reaction Ir(C2H4)2(acac)(g) + 9/2 CH3OH(g) → Ir(s) + Hacac(g) + 9/2 HCHO(g) + 4 CH4(g), Hacac: acetylacetone (enol), acac: acetylacetonate; r2SCAN+rVV10//rev-vdW-DF2 (remark: this method missed its lab check, putting depositions too far uphill); ΔE_elec of reaction 0.39 eV; free energy change of the reaction at 200 °C, 1 bar of each gas -2.89 eV; free energy change of the reaction at 300 °C, 1 bar of each gas -3.44 eV; free energy change of the reaction at 400 °C, 1 bar of each gas -3.98 eV
the reaction Zr(CH3)2Cp2(g) + 2 SiHCl3(g) + 6 H2(g) → ZrSi2(s) + 6 C2H4(g) + 6 HCl(g); optB88-vdW//rev-vdW-DF2 (remark: this method missed its lab check, putting depositions too far uphill); ΔE_elec of reaction 6.05 eV; free energy change of the reaction at 200 °C, 1 bar of each gas 3.83 eV; free energy change of the reaction at 300 °C, 1 bar of each gas 3.27 eV; free energy change of the reaction at 400 °C, 1 bar of each gas 2.73 eV
the reaction CoCp(CO)2(g) + 2/3 Si3H8(g) → CoSi2(s) + CpH(g) + 2 CO(g) + 13/6 H2(g); r2SCAN+rVV10//rev-vdW-DF2 (remark: this method missed its lab check, putting depositions too far uphill); ΔE_elec of reaction -0.07 eV; free energy change of the reaction at 200 °C, 1 bar of each gas -2.17 eV; free energy change of the reaction at 300 °C, 1 bar of each gas -2.57 eV; free energy change of the reaction at 400 °C, 1 bar of each gas -2.97 eV
reaction Pt(CH3)3Cp(g) + 8 HCOOH(g) → Pt(s) + 16 CO(g) + 15 H2(g); r2SCAN+rVV10//rev-vdW-DF2 (remark: this method missed its lab check, putting depositions too far uphill); ΔE_elec of reaction 20.83 eV; free energy change of the reaction at 200 °C, 1 bar of each gas 2.97 eV; free energy change of the reaction at 300 °C, 1 bar of each gas 0.02 eV; free energy change of the reaction at 400 °C, 1 bar of each gas -2.95 eV